With TASK, we obtain for a tantalum-for-niobium substitution (Ta_{Nb}) in monoclinic aluminum niobate (C2/m) (site fraction 1/6) a calculated largest Eg near the Fermi energy of 4.537 eV and a calculated HOMO-LUMO energy gap ΔEHL of 4.537 eV. Calculations on a (110)-oriented monoclinic ZnGa4Al5 surface (P2/m) (6.1 Å slab) with HSEsol yield a calculated Eg of 0.00 eV. Calculations on monoclinic Mg2Sn2GeO8 (C2/m) with HSE yield a calculated largest Eg near the Fermi energy of 4.120 eV and a calculated HOMO-LUMO energy gap ΔEHL of 4.120 eV. With GGA-PBEsol, we obtain for the (100) surface of CsRbPdS2 (Imm2) (11.0 Å film) an electron affinity χ of 2.16 eV. With HSE, we obtain for a phosphorus-for-oxygen substitution (P_{O}) (site 4 of 10) in orthorhombic BaTa6O16 (Amm2) (site fraction 1/32) a lattice parameter along the a axis of 3.866 angstrom, a cell parameter along the b axis of 10.63 angstrom, a cell length c of 15.17 angstrom, an avg. dopant–NN distance (2 neighbors) of 2.356 angstrom and a per-atom volume change ΔV/V0 of 3.676 %. Calculations on rhombohedral SnGe4S2Te3 (R3m) with GGA-PBEsol yield a wavenumber of the lowest-lying optical phonon at the Brillouin zone centre (negative if imaginary) of 36.92 cm-1. With rev-vdW-DF2, we obtain for a neutral germanium vacancy (V_{Ge}) (next to 3 Pd) in hexagonal La2PdCuGe2 (P-6m2) (cell size N_atoms = 24) (remark: doubtful: the cell's symmetry or starting geometry may have kept it from a lower structure) an average DOS within approximately ±0.4 eV of the Fermi level of 0.575 states/eV per atom. Calculations on Sc substituting for Mg in MgFeBi2O6 (R3) (1 in 4) with r²SCAN yield an average DOS within approximately ±0.4 eV of the Fermi level of 0.070 states/eV per atom, a spin polarization near the Fermi level of 0.00 %, a total magnetic moment per cell of 17 μB and a maximum atom-resolved spin moment of 3.977 μB. Calculations on magnesium on a lattice site (Mg_{S}) (site 1 of 2) in trigonal sulfur (P32) (site fraction 1/27) with OFR2 (remark: doubtful: it includes the strain energy of another functional's geometry) yield an energy of substitution of -1.11 eV. Calculations on cubic K2MnH6 (Fm-3m) with r2SCAN+SOC yield a magnetic moment per atom of 0.33 Bohr magnetons per atom. Calculations on a zinc-for-cadmium substitution (Zn_{Cd}) in cubic FrCdCl3 (Pm-3m) (site fraction 1/8) with r²SCAN yield a lattice parameter along the a axis of 5.257 angstrom, an avg. dopant–NN distance (6 neighbors) of 2.523 angstrom and a per-atom volume change ΔV/V0 of -1.568 %. With r²SCAN, we obtain for a titanium-for-chromium substitution (Ti_{Cr}) (site 1 of 3) in trigonal W5Cr3N8 (P3m1) (x_Ti = 16.7%) an avg. dopant–NN distance (4 neighbors) of 2.013 angstrom and a per-atom volume change ΔV/V0 of -0.316 %. With rev-vdW-DF2, we obtain for monoclinic Bi4Se3SCl4 (Pm) a V/N of 27.6 Å³ per atom. With r2SCAN+rVV10, we obtain for a neutral carbon interstitial (C_{i}) in cubic Ni7Si (Fm-3m) (cell size N_atoms = 32) (remark: doubtful) a total magnetic moment per cell of 12.22 μB. Calculations on a nickel-for-aluminum substitution (Ni_{Al}) (13-fold site) in rhombohedral LaIr2PdAl4 (R-3m) (site fraction 1/16) with HSE yield an average DOS within approximately ±0.4 eV of the Fermi level of 0.321 states/eV per atom. Calculations on rhombohedral Dy2AuAl6Si4 (R-3m) with MS-B86bl (remark: not the ground state) yield a calculated Eg of 0.00 eV.